First-principles data

beta-gallium sesquioxide, Fe–Be defect pair (FeGa–BeGa), charge -1, spin 5/2, on the Ga site with 4 O at a mean 1.84 Å and the Ga site with 6 O at a mean 2.00 Å, about C1 symmetry, nucleus: Fe with 6 O at 1.91 to 2.26 Å, part of the defect and with the most spin; HSE; local spin population from Voronoi analysis: 4.289 electrons; spin-up minus spin-down s occupation in the atom's PAW sphere: 0.013 electrons; p contribution to the site's PAW-sphere spin magnetisation: 0.027 electrons; d contribution to the site's PAW-sphere spin magnetisation: 4.207 electrons
A-type lanthanum sesquioxide, Al–Al defect pair (AlLa–AlLa), charge +1, spin 1/2, about C1 symmetry, nucleus: La with 7 O at 2.35 to 2.81 Å, 2.81 Å from the atom with the most spin, mean of 2 alike; DD-PBE0 on HSE06 geometries; local spin population from Voronoi analysis: -0.005 electrons
rutile tin(IV) oxide, Cr substitutional on Sn (CrSn), charge 0, spin 1, about D2h symmetry, nucleus: Cr with 6 O at 1.93 to 1.96 Å, part of the defect and with the most spin; PBEsol on HSE06 geometries; local spin population from Voronoi analysis: 1.954 electrons
β-trisilicon tetranitride, Ir substitutional on Si (IrSi), charge -2, spin 1/2, about C1 symmetry, nucleus: Si with 4 N at 1.63 to 1.75 Å, 3.16 Å from the atom with the most spin; PBEsol on HSE06 geometries (remark: the ground state is unsure); local spin population from Voronoi analysis: 0.008 electrons
monoclinic HfO2 (P21/c), Nb on Hf's site next to Sr on Hf's site, charge 0, spin 1/2, about C1 symmetry, nucleus: Hf with 7 O at 2.02 to 2.46 Å, 2.03 Å from the atom with the most spin; HSE (remark: this charge is never the stable one); local spin population from Voronoi analysis: -0.016 electrons; spin-up minus spin-down s occupation in the atom's PAW sphere: -0.001 electrons; p contribution to the site's PAW-sphere spin magnetisation: -0.001 electrons; d contribution to the site's PAW-sphere spin magnetisation: -0.015 electrons
4H-carborundum, H–Ga defect pair ($\mathrm{H_{i}}$–$\mathrm{Ga_{Si}}$), 4H polytype, charge -1, spin 1/2, on the quasi-cubic site of Si, about Cs symmetry, nucleus: Si with 4 C at 1.88 to 1.89 Å, 3.97 Å from the atom with the most spin; HSE (remark: this charge is never the stable one); local spin population from Voronoi analysis: 0.016 electrons; spin-up minus spin-down s occupation in the atom's PAW sphere: 0.003 electrons; p contribution to the site's PAW-sphere spin magnetisation: 0.009 electrons; d contribution to the site's PAW-sphere spin magnetisation: 0.001 electrons
α-Al2O3 (R-3c), C on O's site next to interstitial Cu, charge 0, spin 1/2, about C1 symmetry, nucleus: Cu with 1 C at 1.91 Å, 5 O at 2.04 to 2.10 Å and 2 Al at 2.21 to 2.23 Å, part of the defect and with the most spin; DD-PBE0 on HSE06 geometries; local spin population from Voronoi analysis: 0.430 electrons
diamond cubic elemental silicon, Se–Bi defect pair (SeSi–BiSi), charge 0, spin 1/2, about C3v symmetry, nucleus: Si with 3 Si at 2.33 to 2.34 Å and 1 Se at 2.44 Å, with the most spin, mean of 3 alike; DD-PBE0 on HSE06 geometries (remark: probably depends on the cell's size); local spin population from Voronoi analysis: 0.099 electrons
monoclinic zirconium(IV) oxide, Pd substitutional on Zr (PdZr), charge -3, spin 1/2, about C1 symmetry, nucleus: Pd with 4 O at 2.09 to 2.26 Å, part of the defect and with the most spin; HSE; local spin population from Voronoi analysis: 0.766 electrons; spin-up minus spin-down s occupation in the atom's PAW sphere: -0.002 electrons; d contribution to the site's PAW-sphere spin magnetisation: 0.769 electrons
zinc-blende gallium monoarsenide, vacancy–Sn defect pair (VGa–SnGa), charge 0, spin 1, about Cs symmetry, nucleus: Ga with 4 As at 2.44 to 2.47 Å, 2.44 Å from the atom with the most spin; r2SCAN on HSE06 geometries (remark: probably depends on the cell's size); local spin population from Voronoi analysis: 0.007 electrons
C (Fd-3m), Ag on C's site, charge -1, spin 1, about C3v symmetry, nucleus: C with 4 C at 1.50 to 1.57 Å, 2.56 Å from the atom with the most spin, mean of 6 alike; r2SCAN on HSE06 geometries; local spin population from Voronoi analysis: 0.003 electrons
hafnium(IV) silicate (HfSiO$_{4}$) (I4$_{1}$/amd, #141), La–Al defect pair (LaHf–AlSi), charge -1, spin 1/2, about C1 symmetry, nucleus: La with 8 O at 2.30 to 2.48 Å, part of the defect, 4.8 Å from the atom with the most spin; r2SCAN on HSE06 geometries; local spin population from Voronoi analysis: 0.009 electrons
hafnium zirconate (HfZrO$_{4}$) (Pc, #7), La–La defect pair (LaZr–LaZr), polar orthorhombic phase, Hf and Zr in alternate (001) planes, charge -1, spin 1/2, about C1 symmetry, nucleus: La with 8 O at 2.30 to 2.85 Å, part of the defect, 2.3 Å from the atom with the most spin; HSE (remark: this charge is never the stable one); local spin population from Voronoi analysis: 0.032 electrons; spin-up minus spin-down s occupation in the atom's PAW sphere: 0.004 electrons; p contribution to the site's PAW-sphere spin magnetisation: 0.020 electrons; d contribution to the site's PAW-sphere spin magnetisation: 0.006 electrons; f component of the site's PAW-sphere spin magnetisation: 0.005 electrons
zinc-blende indium monophosphide, O–N defect pair (OP–NP), charge 0, spin 1/2, about Cs symmetry, nucleus: P with 4 In at 2.55 to 2.60 Å, 4.44 Å from the atom with the most spin, mean of 2 alike; r2SCAN on HSE06 geometries; local spin population from Voronoi analysis: 0.016 electrons